Relaxed structures from a DFT study of the reaction InMe3 → InMe2* + Me* (dissociative adsorption) on bare GaAs(110)

They can include metastable forms and reference structures, such as a clean host or a free molecule. Learned potentials proposed many of the starting structures, and made any amorphous part.

A slab (As30C3Ga30H9In), relaxed in r2SCAN+rVV10 with the first 24 atoms held:
73
Lattice="11.9803 0 0 0 11.2952 0 0 0 27.5" pbc="T T F"
As 1.997 1.584 6
As 5.99 1.583 6
As 9.984 1.584 6
As 1.997 7.231 6
As 5.99 7.231 6
As 9.984 7.231 6
Ga 0 0.397 6.671
Ga 3.993 0.396 6.671
Ga 7.987 0.396 6.671
Ga 0 6.044 6.671
Ga 3.993 6.044 6.671
Ga 7.987 6.044 6.671
Ga 1.996 2.787 8.159
Ga 5.99 2.787 8.159
Ga 9.984 2.787 8.159
As 0 4.211 8.239
As 3.993 4.21 8.239
As 7.987 4.21 8.239
Ga 1.997 8.434 8.158
Ga 5.99 8.434 8.159
Ga 9.984 8.434 8.158
As 0 9.858 8.238
As 3.993 9.858 8.238
As 7.987 9.858 8.238
As 2 1.424 10.225
As 5.994 1.418 10.222
As 9.974 1.416 10.225
Ga 4.004 5.652 10.224
Ga 7.987 5.651 10.229
Ga 11.972 5.66 10.219
As 2 7.079 10.23
As 5.994 7.088 10.236
As 9.98 7.093 10.238
Ga 0 11.291 10.24
Ga 3.997 11.281 10.249
Ga 7.981 11.273 10.245
As 0 4.161 12.16
As 4.007 4.159 12.175
As 7.973 4.197 12.2
Ga 2.035 8.536 12.222
Ga 2.009 2.736 12.32
Ga 5.998 2.727 12.314
Ga 9.965 2.771 12.288
Ga 5.945 8.468 12.292
Ga 9.982 8.461 12.303
As 7.973 9.868 12.272
As 11.978 9.89 12.267
As 4.009 9.957 12.286
Ga 11.841 5.935 13.736
Ga 7.966 0.438 13.837
Ga 0.03 0.455 13.845
Ga 4.12 5.927 13.768
Ga 7.975 6.008 13.775
As 1.986 7.018 14.225
Ga 4.017 0.157 14.282
As 2.026 1.625 14.463
As 5.988 1.624 14.477
As 9.982 1.614 14.462
As 6.002 7.223 14.47
As 9.959 7.213 14.47
H 3.582 9.242 15.348
H 11.698 9.662 15.555
C 3.902 10.174 15.835
H 4.841 9.967 16.349
C 0.248 9.773 16.503
H 3.174 10.578 16.544
In 1.854 8.336 16.564
H 0.654 10.781 16.599
H 11.516 9.6 17.31
H 3.971 7.009 17.576
C 3.013 7.273 18.024
H 2.493 6.361 18.317
H 3.182 7.89 18.905

A slab (As30C3Ga30H9In), relaxed in r2SCAN+rVV10 with the first 24 atoms held:
73
Lattice="11.9803 0 0 0 11.2952 0 0 0 27.5" pbc="T T F"
As 1.997 1.584 6
As 5.99 1.583 6
As 9.984 1.584 6
As 1.997 7.231 6
As 5.99 7.231 6
As 9.984 7.231 6
Ga 0 0.397 6.671
Ga 3.993 0.396 6.671
Ga 7.987 0.396 6.671
Ga 0 6.044 6.671
Ga 3.993 6.044 6.671
Ga 7.987 6.044 6.671
Ga 1.996 2.787 8.159
Ga 5.99 2.787 8.159
Ga 9.984 2.787 8.159
As 0 4.211 8.239
As 3.993 4.21 8.239
As 7.987 4.21 8.239
Ga 1.997 8.434 8.158
Ga 5.99 8.434 8.159
Ga 9.984 8.434 8.158
As 0 9.858 8.238
As 3.993 9.858 8.238
As 7.987 9.858 8.238
Ga 3.985 0.001 10.229
Ga 7.995 0.001 10.229
As 1.993 1.436 10.234
As 5.99 1.427 10.233
As 9.987 1.436 10.234
Ga 0 5.635 10.241
Ga 3.992 5.65 10.229
Ga 7.988 5.649 10.23
As 1.992 7.074 10.231
As 5.99 7.079 10.226
As 9.989 7.074 10.231
Ga 0 11.291 10.233
As 3.987 4.249 12.229
As 7.993 4.248 12.229
As 0 9.847 12.218
As 3.988 9.828 12.198
As 7.993 9.829 12.198
Ga 2.012 2.801 12.298
Ga 5.989 2.839 12.261
Ga 9.969 2.801 12.299
As 0 4.212 12.251
Ga 1.988 8.407 12.316
Ga 5.99 8.408 12.311
Ga 9.992 8.408 12.316
Ga 3.914 0.331 13.777
Ga 8.067 0.331 13.777
Ga 0 0.381 13.781
Ga 0 6.05 13.827
Ga 3.984 5.969 13.976
Ga 7.996 5.973 13.969
As 5.991 1.451 14.341
As 5.99 7.26 14.447
As 1.986 1.582 14.469
As 9.995 1.582 14.47
As 1.984 7.246 14.486
As 9.996 7.247 14.485
H 7.666 4.148 15.022
H 4.346 4.151 15.007
C 4.272 4.343 16.086
C 7.713 4.338 16.103
H 3.275 4.076 16.43
H 4.542 5.359 16.377
H 7.442 5.357 16.382
H 8.705 4.076 16.465
In 5.99 3.055 16.682
H 5.103 0.971 18.211
H 6.877 1.011 18.265
C 5.974 1.62 18.295
H 5.933 2.14 19.253

A slab (As30C3Ga30H9In), relaxed in r2SCAN+rVV10 with the first 24 atoms held:
73
Lattice="11.9803 0 0 0 11.2952 0 0 0 27.5" pbc="T T F"
As 1.997 1.584 6
As 5.99 1.583 6
As 9.984 1.584 6
As 1.997 7.231 6
As 5.99 7.231 6
As 9.984 7.231 6
Ga 0 0.397 6.671
Ga 3.993 0.396 6.671
Ga 7.987 0.396 6.671
Ga 0 6.044 6.671
Ga 3.993 6.044 6.671
Ga 7.987 6.044 6.671
Ga 1.996 2.787 8.159
Ga 5.99 2.787 8.159
Ga 9.984 2.787 8.159
As 0 4.211 8.239
As 3.993 4.21 8.239
As 7.987 4.21 8.239
Ga 1.997 8.434 8.158
Ga 5.99 8.434 8.159
Ga 9.984 8.434 8.158
As 0 9.858 8.238
As 3.993 9.858 8.238
As 7.987 9.858 8.238
As 2 1.423 10.224
As 5.994 1.417 10.221
As 9.974 1.415 10.225
Ga 4.005 5.653 10.223
Ga 7.987 5.651 10.229
Ga 11.972 5.66 10.219
As 2 7.079 10.229
As 5.994 7.089 10.236
As 9.98 7.093 10.238
Ga 0 11.289 10.242
Ga 3.998 11.281 10.25
Ga 7.981 11.273 10.245
As 0.001 4.161 12.16
As 4.008 4.16 12.175
As 7.973 4.196 12.199
Ga 2.036 8.537 12.22
Ga 2.011 2.737 12.317
Ga 5.998 2.726 12.313
Ga 9.966 2.77 12.288
Ga 5.945 8.468 12.293
Ga 9.981 8.46 12.303
As 7.973 9.868 12.273
As 11.977 9.889 12.27
As 4.009 9.957 12.287
Ga 11.841 5.935 13.736
Ga 7.965 0.438 13.837
Ga 0.029 0.454 13.846
Ga 4.118 5.927 13.768
Ga 7.973 6.005 13.774
As 1.985 7.021 14.223
Ga 4.017 0.156 14.284
As 2.026 1.626 14.46
As 5.987 1.625 14.477
As 9.982 1.614 14.462
As 6.001 7.221 14.469
As 9.957 7.21 14.469
H 3.584 9.242 15.358
H 11.582 9.551 15.719
C 3.919 10.173 15.838
H 4.869 9.96 16.329
H 0.739 10.775 16.373
C 0.29 9.792 16.531
In 1.865 8.322 16.572
H 3.209 10.575 16.565
H 11.713 9.809 17.467
H 4.029 7.09 17.599
C 3.024 7.219 18.002
H 2.576 6.238 18.158
H 3.079 7.747 18.952

A slab (As30C3Ga30H9In), relaxed in r2SCAN+rVV10 with the first 24 atoms held:
73
Lattice="11.9803 0 0 0 11.2952 0 0 0 27.5" pbc="T T F"
As 1.997 1.584 6
As 5.99 1.583 6.001
As 9.984 1.584 6
As 1.997 7.231 6
As 5.99 7.231 6
As 9.984 7.231 6
Ga 0 0.397 6.671
Ga 3.993 0.396 6.671
Ga 7.987 0.396 6.671
Ga 0 6.044 6.671
Ga 3.993 6.044 6.671
Ga 7.987 6.044 6.671
Ga 1.996 2.787 8.159
Ga 5.99 2.787 8.159
Ga 9.984 2.787 8.159
As 0 4.211 8.239
As 3.993 4.21 8.238
As 7.987 4.21 8.238
Ga 1.997 8.434 8.158
Ga 5.99 8.434 8.159
Ga 9.984 8.434 8.158
As 0 9.858 8.238
As 3.994 9.858 8.238
As 7.987 9.858 8.238
Ga 4.005 0.018 10.215
Ga 7.987 0.004 10.229
Ga 11.969 0.005 10.223
As 1.993 1.433 10.233
As 5.996 1.449 10.238
As 9.98 1.442 10.237
Ga 3.991 5.639 10.243
Ga 7.992 5.625 10.244
Ga 11.976 5.633 10.248
As 1.994 7.07 10.222
As 5.998 7.06 10.224
As 9.979 7.064 10.223
Ga 1.957 2.881 12.234
As 4.001 9.818 12.153
As 8.002 9.841 12.199
As 11.966 9.805 12.173
Ga 5.989 2.812 12.308
Ga 10.027 2.821 12.295
As 3.992 4.243 12.278
As 7.998 4.219 12.271
As 11.965 4.308 12.282
Ga 1.994 8.398 12.304
Ga 6.008 8.418 12.284
Ga 9.976 8.371 12.318
Ga 4.125 0.29 13.739
Ga 11.866 0.28 13.765
Ga 7.994 0.357 13.772
Ga 3.957 6.116 13.843
Ga 7.999 6.08 13.837
As 2.008 1.372 14.246
Ga 11.958 5.845 14.247
As 6.014 1.562 14.471
As 9.972 1.565 14.462
As 1.972 7.307 14.455
As 5.988 7.264 14.463
As 9.973 7.27 14.489
H 1.257 4.175 15.285
C 0.323 4.527 15.741
H 11.547 3.745 15.805
H 4.297 3.897 15.767
In 2.067 2.622 16.645
C 3.78 3.931 16.727
H 0.493 5.038 16.689
H 3.433 4.946 16.928
H 11.753 1.465 17.459
H 4.484 3.633 17.504
C 0.743 1.546 17.947
H 1.138 0.546 18.122
H 0.63 2.059 18.901

A slab (As30C3Ga30H9In), relaxed in r2SCAN+rVV10 with the first 24 atoms held:
73
Lattice="11.9803 0 0 0 11.2952 0 0 0 27.5" pbc="T T F"
As 1.997 1.584 6
As 5.99 1.583 6
As 9.984 1.584 6
As 1.997 7.231 6
As 5.99 7.231 6
As 9.984 7.231 6
Ga 0 0.397 6.671
Ga 3.993 0.396 6.671
Ga 7.987 0.396 6.671
Ga 0 6.044 6.671
Ga 3.993 6.044 6.671
Ga 7.987 6.044 6.671
Ga 1.996 2.787 8.159
Ga 5.99 2.787 8.159
Ga 9.984 2.787 8.159
As 0 4.211 8.239
As 3.993 4.21 8.239
As 7.987 4.21 8.239
Ga 1.997 8.434 8.158
Ga 5.99 8.434 8.159
Ga 9.984 8.434 8.158
As 0 9.858 8.238
As 3.993 9.858 8.238
As 7.987 9.858 8.238
Ga 4 0.009 10.225
Ga 7.986 0.002 10.23
Ga 11.975 0.016 10.222
As 1.998 1.442 10.242
As 5.994 1.441 10.233
As 9.979 1.444 10.233
Ga 7.979 5.637 10.239
Ga 11.974 5.633 10.24
As 2.004 7.043 10.194
As 5.986 7.068 10.222
As 9.98 7.068 10.229
Ga 4.007 5.613 10.268
As 7.971 4.218 12.244
Ga 2.01 8.45 12.185
As 4.016 9.845 12.203
As 7.968 9.845 12.207
As 11.975 9.849 12.195
Ga 2.048 2.798 12.32
Ga 5.954 2.805 12.301
Ga 9.973 2.805 12.303
As 0.013 4.207 12.251
As 3.997 4.274 12.303
Ga 5.989 8.379 12.311
Ga 9.97 8.439 12.283
Ga 4.015 0.369 13.788
Ga 7.985 0.379 13.77
Ga 11.957 0.38 13.769
Ga 7.945 6.059 13.811
Ga 11.874 6.055 13.798
As 2.036 7.094 14.234
As 5.999 1.568 14.45
As 9.976 1.576 14.447
Ga 4.14 5.661 14.353
As 1.993 1.523 14.463
As 5.994 7.261 14.472
As 9.935 7.264 14.471
H 11.155 9.795 15.703
In 1.896 9.258 15.751
H 4.63 9.701 15.75
H 3.017 4.04 16.005
C 3.94 4.621 16.013
H 4.782 3.936 16.131
C 3.836 9.887 16.475
C 11.936 9.904 16.455
H -0.001 10.931 16.818
H 3.821 10.936 16.771
H 3.924 5.308 16.861
H 11.672 9.242 17.284
H 4.062 9.277 17.353

A slab (As30C3Ga30H9In), relaxed in r2SCAN+rVV10 with the first 24 atoms held:
73
Lattice="11.9803 0 0 0 11.2952 0 0 0 27.5" pbc="T T F"
As 1.997 1.584 6
As 5.99 1.583 6
As 9.984 1.584 6
As 1.997 7.231 6
As 5.99 7.231 6
As 9.984 7.231 6
Ga 0 0.397 6.671
Ga 3.993 0.396 6.671
Ga 7.987 0.396 6.671
Ga 0 6.044 6.671
Ga 3.993 6.044 6.671
Ga 7.987 6.044 6.671
Ga 1.996 2.787 8.159
Ga 5.99 2.787 8.159
Ga 9.984 2.787 8.159
As 0 4.211 8.239
As 3.993 4.21 8.239
As 7.987 4.21 8.239
Ga 1.997 8.434 8.158
Ga 5.99 8.434 8.159
Ga 9.984 8.434 8.158
As 0 9.858 8.238
As 3.993 9.858 8.238
As 7.987 9.858 8.238
Ga 4 0.008 10.226
Ga 7.986 0.002 10.23
Ga 11.976 0.016 10.222
As 1.998 1.441 10.242
As 5.994 1.441 10.233
As 9.979 1.443 10.233
Ga 7.98 5.637 10.238
Ga 11.974 5.633 10.24
As 2.004 7.044 10.194
As 5.986 7.068 10.223
As 9.98 7.068 10.229
Ga 4.008 5.613 10.268
As 0.014 4.206 12.25
As 7.973 4.217 12.243
Ga 2.01 8.452 12.186
As 4.016 9.846 12.205
As 7.968 9.845 12.207
As 11.975 9.85 12.196
Ga 2.049 2.797 12.321
Ga 5.955 2.805 12.3
Ga 9.974 2.803 12.302
As 3.999 4.273 12.302
Ga 5.988 8.379 12.312
Ga 9.971 8.44 12.282
Ga 4.016 0.371 13.788
Ga 7.986 0.379 13.769
Ga 11.958 0.381 13.768
Ga 7.948 6.059 13.81
Ga 11.875 6.053 13.797
As 2.037 7.09 14.23
As 9.976 1.576 14.448
Ga 4.142 5.659 14.352
As 1.993 1.523 14.466
As 6.001 1.569 14.45
As 5.996 7.26 14.472
As 9.937 7.263 14.47
H 4.63 9.731 15.717
H 11.171 9.801 15.718
In 1.905 9.24 15.764
H 3.019 4.04 16.006
C 3.94 4.625 16.016
H 4.784 3.946 16.142
C 3.853 9.859 16.473
C 11.95 9.888 16.476
H 3.831 10.889 16.83
H 3.915 5.318 16.861
H 0.02 10.907 16.858
H 4.116 9.199 17.304
H 11.675 9.212 17.29

A slab (As30C3Ga30H9In), relaxed in r2SCAN+rVV10 with the first 24 atoms held:
73
Lattice="11.9803 0 0 0 11.2952 0 0 0 27.5" pbc="T T F"
As 1.997 1.584 6
As 5.99 1.583 6.001
As 9.984 1.584 6
As 1.997 7.231 6
As 5.99 7.231 6
As 9.984 7.231 6
Ga 0 0.397 6.671
Ga 3.993 0.396 6.671
Ga 7.987 0.396 6.671
Ga 0 6.044 6.671
Ga 3.993 6.044 6.671
Ga 7.987 6.044 6.671
Ga 1.996 2.787 8.159
Ga 5.99 2.787 8.159
Ga 9.984 2.787 8.159
As 0 4.211 8.239
As 3.993 4.21 8.238
As 7.987 4.21 8.238
Ga 1.997 8.434 8.158
Ga 5.99 8.434 8.159
Ga 9.984 8.434 8.158
As 0 9.858 8.238
As 3.994 9.858 8.238
As 7.987 9.858 8.238
Ga 0 0.013 10.226
As 2.018 1.418 10.22
As 5.99 1.44 10.241
As 9.963 1.42 10.217
Ga 0.006 5.656 10.21
Ga 7.974 5.651 10.235
As 2.004 7.079 10.23
As 5.984 7.081 10.229
As 9.982 7.076 10.231
Ga 4.007 11.279 10.236
Ga 7.974 11.282 10.235
Ga 4 5.631 10.266
As 0.014 4.087 12.106
As 7.971 4.237 12.244
As 4.004 9.844 12.24
As 7.97 9.844 12.231
As 0.002 9.897 12.232
Ga 2.093 2.783 12.276
Ga 5.946 2.823 12.303
Ga 9.938 2.774 12.276
As 3.999 4.304 12.303
Ga 5.983 8.383 12.329
Ga 1.981 8.466 12.274
Ga 9.999 8.477 12.265
Ga 0.006 5.885 13.623
Ga 4.001 0.399 13.79
Ga 7.984 0.399 13.775
Ga 11.978 0.436 13.808
Ga 7.897 6.038 13.867
As 1.965 7.094 14.302
As 2.012 1.606 14.443
As 9.964 1.617 14.447
Ga 4.079 5.662 14.389
As 10.05 7.119 14.351
As 5.997 1.584 14.452
As 5.963 7.273 14.504
H 11.082 10.312 15.862
H 0.888 10.469 15.996
H 3.017 4.045 16.081
C 3.94 4.624 16.057
H 4.785 3.941 16.153
In 0.17 7.864 16.236
C 11.973 10.005 16.414
H 3.951 5.322 16.897
H 0.053 5.253 17.005
H 11.864 10.331 17.448
C 0.077 6.179 17.58
H 0.961 6.172 18.218
H 11.164 6.238 18.201
